Simulation summary

Compound	Space group	System	Method	Remark	Substitution energy [eV]
Hf3Sn2S5Se5	P3m1	In_{Sn} (site 2 of 2), on 1 of 6 sublattice sites	r²SCAN	doubtful: it includes the strain energy of another functional's geometry	0.31
ZnAl2O4 spinel	Fd-3m	Ni_{Al}, on 1 of 16 sublattice sites	GGA-PBEsol	-	6.05
Hf6PtGe2	P31m	Au substituting for Pt, 1 in 6	LDA	doubtful: it includes the strain energy of another functional's geometry	1.26
L12 TaCo3	Pm-3m	Li substituting for Co, 1 in 24	GGA-PBEsol	-	1.35